Calculated properties

At the WC level, LaBiFe2O6 (R32) shows a net magnetic moment μ of 0.78 μB/atom.
At the LDA+U level, a Mg5VO6(010) slab (C2/m) (13.4 Å film) (remark: doubtful) shows a net magnetic moment μ of 0.22 μB/atom.
At the r2SCAN+rVV10 level, the (11-20) surface of NiAgCu3 (R3m) (6.5 Å film) shows a net magnetic moment μ of 0.14 μB/atom.
At the HSE06 level, a FeCo5(010) slab (Cmmm) (5.3 Å film) shows a net magnetic moment μ of 2.13 μB/atom.
At the TM level, an AlB2-type chromium diboride(10-11) slab (7.7 Å film) shows a net magnetic moment μ of 0.12 μB/atom.
According to mBEEF, FeZn2 (I4/mmm) has a net magnetic moment μ of 0.88 μB/atom.
At the PBEsol level, a Ca3Co4Ga2(001) slab (C2/m) (7.7 Å film) shows a net magnetic moment μ of 0.38 μB/atom.
At the PBEsol level, the (100) surface of TiVGe (Pnma) (6.6 Å film) (remark: doubtful: the cells may be in different spin or electronic states, so their differences needn't come from the stated change) shows a net magnetic moment μ of 0.26 μB/atom.
According to BLYP, a MnNiSe2(10-10) slab (P-3m1) (6.3 Å film) (remark: doubtful) has a net magnetic moment μ of 0.77 μB/atom.
At the LDA level, Fe2Pd3Pt3 (Fmmm) (remark: not the ground state) shows a net magnetic moment μ of 1.03 μB/atom.
At the HSE06 level, a CrPd3Cu3(0001) slab (P63/m) (8.8 Å film) (remark: not the ground state) shows a net magnetic moment μ of 0.66 μB/atom.
According to LDA, a MnCo3(0001) slab (R-3m) (3.9 Å film) has a net magnetic moment μ of 2.05 μB/atom.
According to r2SCAN, a Ti2Co(001) slab (I4/mmm) (9.5 Å film) has a net magnetic moment μ of 0.50 μB/atom.
According to PBEsol, a (110)-oriented slab of TiMnIrZn (about 8 Å thick, with Zr for the outermost Ti) has a net magnetic moment μ of 0.64 μB/atom.
At the r2SCAN level, Sc4MnCu3 (Pmmm) shows a net magnetic moment μ of 0.46 μB/atom.
At the LDA+SOC level, an UPS(100) slab (P4/nmm) (11.1 Å film) shows a net magnetic moment μ of 0.30 μB/atom.
According to PBEsol, the (11-20) surface of Co4Cu3 (R-3m) (6.2 Å film) has a net magnetic moment μ of 0.97 μB/atom.
At the GAM level, a Pd2NiAu(110) slab (P4/mmm) (7.9 Å film) shows a net magnetic moment μ of 0.35 μB/atom.
At the HSE06 level, a VGeO4(110) slab (I41md) (4.4 Å film) shows a net magnetic moment μ of 0.17 μB/atom.
According to HSE06, YCoSb2 (P4/nmm) has a net magnetic moment μ of 0.46 μB/atom.
According to HSE06, a Cs2VF4(100) slab (I4/mmm) (6.3 Å film) (remark: not the ground state) has a net magnetic moment μ of 0.43 μB/atom.
At the r2SCAN+rVV10 level, a Fe2Co3Ga(10-10) slab (P-3m1) (10.3 Å film) shows a net magnetic moment μ of 1.73 μB/atom.
According to PBEsol, the (11-20) surface of MgInVCl6 (P312) (12.6 Å film) has a net magnetic moment μ of 0.22 μB/atom.
At the vdW-DF2 level, a Ni3Cu(010) slab (C2/m) (7.4 Å film) shows a net magnetic moment μ of 0.40 μB/atom.